First-principles data

When the (110) surface of NiCu2Al (F-43m) (6.0 Å film) is calculated with r2SCAN, the surface energy per unit area is 1.77 J/m². When a (11$\bar{2}$0)-oriented HgZnSeTe surface (#160) (6.5 Å thick film) is calculated with LDA (remark: doubtful: it includes the strain energy of another functional's geometry), the surface energy per unit area is 0.37 J/m². We ran PBEsol on the (001) surface of orthorhombic BaBr2 (Pnma) (14.8 Å film) and found that its surface energy per unit area is 0.23 J/m². When the (110) surface of Fe2CoPd (P4/mmm) (5.7 Å film) is calculated with MACE-MPA-0 (machine-learned potential), the surface energy per unit area is 1.79 J/m². When a (110)-oriented B2 CsI surface (15.9 Å thick film) is calculated with PET-OMAD-S (machine-learned potential), the surface energy per unit area is 0.11 J/m². When the (11-20) surface of InGaNAs (R3m) (5.4 Å film) is calculated with PET-OMat-S (machine-learned potential), the surface energy per unit area is 0.18 J/m². We ran MACE-MPA-0 (machine-learned potential) on a (10$\bar{1}$0)-oriented delta-AuSn surface (7.6 Å thick film) and found that its surface energy per unit area is 0.48 J/m². We ran optB88-vdW on the (001) surface of HfO2 (Pbca) (10.1 Å film) (remark: doubtful: it includes the strain energy of another functional's geometry) and found that its surface energy per unit area is 2.08 J/m².